Computed values

DFT (r2SCAN) gives Au2PtIrLa4 [P2/m, no. 10] a C46 of 11.0 GPa.

DFT (r2SCAN) gives Pd5Sc4Sr [P4/mmm, no. 123] a C11 of 143 GPa, a C12 of 75.7 GPa, a C13 of 64.7 GPa, a C33 of 171 GPa, a C44 of 30.8 GPa and a C66 of 41.0 GPa.